Crystal  Case  Method  Remark  Result
p(2×2)-reconstructed Ge(100) slab (initially adsorbate-free, tilted dimers) with Cl added at a surface density of 12.5 nm⁻²  recoil ejection of Cl from the surface, outermost Cl atom with 1 Cl-Ge bond to the surface, recoil along the outward surface normal, 1.28 nm² cell, 0 K  r2SCAN+rVV10 on r2SCAN geometries  the same calculation in r2SCAN missed its lab check on differences between elements' cohesive energies  rigid dissociation energy for loss of neutral Cl (no atoms relaxed) 3.67 eV
perovskite CaTiO3 with 1 La and 1 Na both substituting for Ca per 8 formula units  lowest in energy of the configurations tested, no applied stress, space group Pm, referred to pseudocubic axes a ≤ b ≤ c  PBEsol on r2SCAN+rVV10 geometries  not checked against measurements  average calcium Born charge along a 2.45 e; ⟨Z*bb⟩ of Ca 2.49 e; mean Born effective charge Z*cc of Ca 2.48 e; average sodium Born charge along a 1.12 e; ⟨Z*bb⟩ of Na 1.17 e; mean Born effective charge Z*cc of Na 1.05 e